First-principles data

| formula | case | theory | remark | shortest bond length Mo-Mo [Å] | longest bond length Mo-Mo [Å] | bond length Mo-Br (to the adsorbate) [Å] |
|---|---|---|---|---|---|---|
| clean Mo(110) | surface Mo atom (bonded to 10 Mo, and to Br of the adsorbate; level with the adsorbate-free surface's top heavy atom; one of 6 alike) beside intact adsorbed TiBr4, coverage 0.89 per nm² | r²SCAN+rVV10 | partly dissociated, with a bond stretched by over 18%; at best metastable, as a reacted form is lower | 2.66 | 3.17 | 2.84 |